## a-InGaZnO4 (low density, 5.53 g/cc), O atom (bonded to 1 In and 2 Ga; 3.80 Å from the defect) at interstitial H (charge -1; as H on metal; nearest metals Zn at 1.8 Å, In at 1.9 Å, Ga at 2.6 Å, Zn at 2.7 Å and Ga at 3.4 Å)
HSE06 on r²SCAN geometries results
remark: such values missed their lab check; a learned potential made the glass; usually not the lowest form at this charge
quadrupole coupling C_Q of ¹⁷O: 4.89 MHz